DFT results

| Compound | System | Method | Remark | Initial-state contribution to the Si 2p core-level shift relative to the same atom without the defect [eV] | Screening part of the defect-induced Si 2p core-level shift (same atom, with vs. without the defect) [eV] |
|---|---|---|---|---|---|
| Si4O5N2 on Si(001) | Si atom (bonded to 4 O at 1.62 to 1.63 Å; 1.8 Å from the defect's centre; 4.2 Å into the amorphous Si4O5N2 from the interface) at an N vacancy (charge 0; spin moment 1 μB; 3.0 Å into the amorphous Si4O5N2 from the interface) in a stack | PBEsol ΔSCF on HSE06 geometries | atoms' shifts narrowly missed their lab check; one small model of the interface; atoms move off their sites; the frozen core made Si's shifts 12% too large in test molecules | 0.05 | 0.10 |